Computed values

At the PBEsol level, Mo_3 on H-terminated Si(100)-(2×1), one H per dimer atom (lowest form found, including any reaction with the surface) (remark: the same calculation in r2SCAN+rVV10 missed its lab check; an atom lies within the surface; includes the cost of raising sunken adatoms to the surface; it reacts with the surface, and a lower structure may well be missing) shows an energy released per atom when isolated adatoms aggregate into the cluster (positive if exothermic) of 0.32 eV. At the PBEsol level, a 3-atom Mg cluster on bare rutile TiO2(110) (lowest form found, unreacted with the surface) (remark: the same calculation in r2SCAN+rVV10 missed its lab check; depends on the slab's thickness) shows an energy released per atom when isolated adatoms aggregate into the cluster (positive if exothermic) of -0.13 eV, an energy cost of splitting off one atom as an isolated adatom of -0.43 eV, an energy per atom relative to the bulk metal of -0.49 eV and a cluster binding energy per atom with respect to atoms in vacuum (> 0 if bound) of 2.20 eV. According to RPBE, a 4-atom Nb cluster on bare TaC(100) (lowest form found, unreacted with the surface) (remark: the same calculation in r2SCAN+rVV10 missed its lab check) has an energy released per atom when isolated adatoms aggregate into the cluster (positive if exothermic) of 1.51 eV, an energy cost of splitting off one atom as an isolated adatom of 2.86 eV, an energy per atom relative to the bulk metal of 0.91 eV, a cluster binding energy per atom with respect to atoms in vacuum (> 0 if bound) of 5.47 eV and an energy to split into supported clusters of 2 and 2 atoms of 2.06 eV. At the RPBE level, a supported Fe_3 cluster on bare ZrN(100) (lowest form found, unreacted with the surface) (remark: the same calculation in r2SCAN+rVV10 missed its lab check; its magnetic state differs between methods) shows an energy released per atom when isolated adatoms aggregate into the cluster (positive if exothermic) of 0.41 eV, an energy cost of splitting off one atom as an isolated adatom of 0.56 eV, an energy per atom relative to the bulk metal of 1.51 eV and a cluster binding energy per atom with respect to atoms in vacuum (> 0 if bound) of 2.76 eV.